Computed values

* Fe$_4$Sc$_2$O$_9$ (R$\bar{3}$c): r2SCAN+U largest atom-resolved magnetic moment 4.02 μB, net magnetization 0.00 T, energy by which FM order is favored over the best competing order -209 meV per magnetic atom
* Mn$_3$Ge (Pm$\bar{3}$n): r2SCAN D$_{calc}$ 7.03 g/cm³, energy relative to competing phases 74 meV atom⁻¹, cohesion energy 3.47 eV atom⁻¹, DOS at E$_F$ 0.58 per eV per atom